Simulation summary

1. Cd4ZnHgTe6 (P1, #1): HSE06 ΔE_mix vs. Cc Cd2HgTe3 and Cc Cd2ZnTe3 1.979 meV per atom